DFT results

## zirconium disulfide [P63/mmc]
r2SCAN+rVV10 results
hole mass (in the ab plane): 1.3 m_e
hole mass (along c): 0.38 m_e

## Rh3PtIn4 [I4/mmm]
r2SCAN results
resistivity times mean free path along worst axis: 25.0 ×10⁻¹⁶ Ω m²